Calculated properties

At the r²SCAN+U shifted to the HSE06 gap level, ferrocolumbite (iron(II) niobate) shows a computed excess of the optical onset over the energy gap of 0.16 eV, a direct-transition absorption onset at α = 10 × 10⁴ cm⁻¹ of 2.71 eV, an α$_{dir}$(589 nm) of 0.00 per μm and an ideal solar cell efficiency for a 0.5 μm thick absorber with direct absorption only of 11.3 %.